Computed values

formula & symmetry & system & method & remark & result \\
\hline
tetragonal SnPd$_6$La & No. 123 & (114) facet & RPBE & on (114), nearest to Pd & ΔE‡(CO$_2$* dissociation, RPBE) 1.19 eV; E$_a$(CO$_2$(g) dissociative adsorption, RPBE) 0.49 eV; E$_{TS}$ for CO$_2$ dissociation in RPBE 0.49 eV \\
tetragonal In$_2$PtPdBa & No. 129 & (112) facet & RPBE & on (112), C next to Pd, O to Ba and In & ΔE‡(CO$_2$* dissociation, RPBE) 1.18 eV; E$_a$(CO$_2$(g) dissociative adsorption, RPBE) 0.81 eV; E$_{TS}$ for CO$_2$ dissociation in RPBE 0.81 eV \\
Ge$_{3}$Ni$_{3}$Sm & I4/mmm & (116) slab & RPBE & on (116), nearest to Ge and Ni & ΔE‡(CO$_2$* dissociation, RPBE) 1.14 eV; E$_a$(CO$_2$(g) dissociative adsorption, RPBE) 0.65 eV; dissociative chemisorption energy of CO$_2$ with fragments on neighbouring sites at the RPBE level 0.22 eV; E$_{TS}$ for CO$_2$ dissociation in RPBE 0.65 eV \\